First-principles data

tetragonal RhPt₈ in I4/mmm, tetragonal, Al_Pt center (next to 11 Pt and 1 Rh), substituted fraction x = 1/24
functional: r2SCAN+SOC
electronic density of states near the Fermi level (within about 0.4 eV): 1.256 states/eV per atom

ferroelectric LN in R3c, rhombohedral, Ge_Nb center, substituted fraction x = 1/8
functional: r²SCAN
total magnetization of the cell: 1 μB
maximum spin magnetic moment on a single atom: 0.248 μB

tetragonal ZrTiCu in P4/nmm, tetragonal
functional: MS-B86bl
electronic density of states near the Fermi level (within about 0.4 eV): 0.905 states/eV per atom

V9Mo2 in C2/m, (110) surface, 11.9 Å film
functional: r²SCAN
WF: 4.11 eV

orthorhombic ZrCu₄Al₈ in Immm, orthorhombic, neutral V_Cu center, supercell size: 26 atoms
functional: r²SCAN
electronic density of states near the Fermi level (within about 0.4 eV): 0.310 states/eV per atom

tetragonal Mg₁₄GaSn in P4/mmm, tetragonal, neutral V_Mg center (site 5 of 5), supercell size: 32 atoms
functional: r²SCAN
electronic density of states near the Fermi level (within about 0.4 eV): 0.381 states/eV per atom

serrabrancaite (H₂MnPO₅), N_O center (next to 1 P), substituted fraction x = 1/20
functional: r2SCAN+rVV10
remark: not the ground state
calculated largest eigenvalue gap in the neighborhood of the Fermi level: 1.189 eV
calculated occupied-unoccupied gap: 1.189 eV

Mo4S2Se5Te in Pm, neutral Te-on-Mo antisite (next to 2 S, 3 Se and 1 Te), 24-atom cell
functional: GFN1-xTB (tight binding)
remark: doubtful: it relaxed to a cell whose proportions differ from the given one's by over 8%
calculated occupied-unoccupied gap: 0.000 eV

monoclinic ordered Mo₀.₅W₀.₅Pt in C2/m, monoclinic
functional: r²SCAN
electronic density of states near the Fermi level (within about 0.4 eV): 0.590 states/eV per atom
energy relative to the composition-weighted average of MoPt and WPt in their Pmma forms: -2.647 meV/atom

monoclinic Mo₃IrPt₂ in P2/m, monoclinic
functional: GGA-PBEsol
volume: 14.7 Å3/atom

trigonal CoNi₂Cu₂ (101̄0) in P3̄m1, trigonal, 8.6 Å thick film
functional: r²SCAN
net magnetization: 0.66 μB/atom

hexagonal Ca₆PdBi₂ (101̄0) in P6̄2m, hexagonal, 21.7 Å thick film
functional: r²SCAN
electronic density of states near the Fermi level (within about 0.2 eV): 0.570 states/eV per atom

Mg₂Co₃Ga, (101̄0)-oriented slab, film thickness ~8 Å, plane indexed on the ordered lattice
functional: GGA-PBEsol
cell length a: 4.869 Å
b: 7.843 Å
nearest-neighbor distance averaged over all atoms: 2.448 Å
vertical height h between the lowest and highest atoms: 7.086 Å

orthorhombic Zr₇TaCo₂Ni₂ in Cmm2, orthorhombic
functional: r²SCAN
average distance d_avg from Zr to the 15 nearest atoms: 3.131 Å

NbVC in C2/m, neutral Nb-on-V antisite, 36-atom cell
functional: optPBE-vdW
electronic density of states near the Fermi level (within about 0.4 eV): 0.606 states/eV per atom

orthorhombic In₇Sn₅ in Pmm2, orthorhombic
functional: GGA-PBEsol
remark: doubtful: the k-mesh, or the interpolation on it, may be too coarse
cell length a: 3.342 Å
b: 10.19 Å
c lattice constant: 9.163 Å

tetragonal Sc₂CuSe₄ in I4₁/amd, tetragonal, Cl_Se center, substituted fraction x = 1/16
functional: HSE12s
electronic density of states near the Fermi level (within about 0.4 eV): 0.337 states/eV per atom

CsLiFeS2 in Cmme, Br substituting for S, 1 in 12
functional: r2SCAN+rVV10
total magnetization of the cell: 23 μB
maximum spin magnetic moment on a single atom: 3.372 μB

tetragonal Sr₂SbBr (101) in I4₁/amd, tetragonal, 11.6 Å thick film
functional: r²SCAN
γ_surf: 0.41 J/m^2

NbWTi2O8 in Cmm2
functional: r2SCAN-L
electronic density of states near the Fermi level (within about 0.4 eV): 0.434 states/eV per atom

orthorhombic SrCa₂In₂Ge in Cmcm, orthorhombic, neutral V_In center, 36-atom supercell, referenced to the pure elements
functional: r2SCAN+D3(BJ)
formation enthalpy: 1.60 eV

monoclinic Mg₄Pd₂Sn₅ in P2/m, monoclinic, Cd_Sn center (site 2 of 3), substituted fraction x = 1/15
functional: GGA-PBEsol
electronic density of states near the Fermi level (within about 0.4 eV): 0.360 states/eV per atom

monoclinic ordered Zr₀.₅Ti₀.₅O₂ in P2/c, monoclinic, Y_Zr center, substituted fraction x = 1/4
functional: PET-OMat-S (machine-learned potential)
substitution energy: 1.56 eV

monoclinic ordered Sn₀.₂Si₀.₈ in C2/c, monoclinic, As_Si center (site 2 of 4), substituted fraction x = 1/24
functional: optPBE-vdW
calculated occupied-unoccupied gap: 0.000 eV